gas-phase reaction Mg(NiPr2)2 → MgH(NiPr2) + iPrN=CMe2
functional: r2SCAN-D4//PBE0-D3(BJ)
remark: not checked against measurements; the saddle lies below the separated products
enthalpy of activation at 298 K (one step): 102.6 kJ mol⁻¹

breaking of the Ge-O bond in a cluster model of GeO2, GeF3-OGe(OH)3, on reaction with H3PO4 in the aqueous phase, 3 extra explicit H2O, [etchant] = 1 M, associative pathway
functional: ωB97M-V/C-PCM//B3LYP-D4
remark: this method missed its lab check
G(reactant complex) − G(separated reactants) at 25 °C: 15.5 kJ mol⁻¹
relative free energy ΔG of the adduct IM1 at 25 °C (separated reactants taken as zero): -27.4 kJ mol⁻¹
Gibbs free energy of TS2 (Ge–O bond formation) relative to the separated reactants at 25 °C: -8.8 kJ mol⁻¹
G_rel of intermediate 2 (adduct, 25 °C, reference: reactants at infinite separation): -63.3 kJ mol⁻¹
free energy of the third transition state (2 hydrogen transfers) relative to the isolated reactants at 25 °C: -13.8 kJ mol⁻¹
Gibbs free energy of the third intermediate (adduct) relative to the separated reactants at 25 °C: -48.6 kJ mol⁻¹